At the SCAN level, SnCd2K2Rb2Si in Amm2 shows a RbKCdSn–RbKCdSi mixing energy (Amm2 endmembers as reference) of 0.560 meV per atom.

At the r²SCAN level, P substituting for N (next to 3 Ga and 3 In) in ScIn2GaN4 in R3m (25% P) shows a unit-cell parameter a of 3.326 Å, a lattice constant c of 33.20 Å, an average distance from the dopant site to its 6 nearest neighbors of 2.558 Å and a relative change in mean atomic volume of 15.35 %.

According to HSE06+D3(BJ), Ta3TeI7 in P63mc has a calculated Eg of 1.2 eV.

According to optB88-vdW, Ni3Ta in R-3m has a density of electronic states g(E) within roughly 0.4 eV on either side of the Fermi level of 0.685 states/eV per atom.

According to HSE, a (110) thin film of Cu4NiPd (about 9 Å thick, with Zn for the outermost Cu) has a workfunction of 4.5 eV.

At the SOGGA11 level, a neutral phosphorus vacancy defect (Vac_P) (site 2 of 8) in Al4GaIn3P8 in Pm (32-atom cell) shows a calculated E_LUMO − E_HOMO of 0.000 eV.

According to HSE, Te substituting for Sn in rock-salt SnSe in Fm-3m (1 in 16) has a calculated E_LUMO − E_HOMO of 0.000 eV.

According to optB88-vdW, GaZnCa6 in I4/mmm has a density of electronic states g(E) within roughly 0.4 eV on either side of the Fermi level of 0.857 states/eV per atom.